Within r²SCAN, of the electrons alone, at long wavelengths, trigonal CaCu₄S₄Sr [P-3m1, no. 164] is found to have a refractive index of 2.732 and a double refraction of 0.058.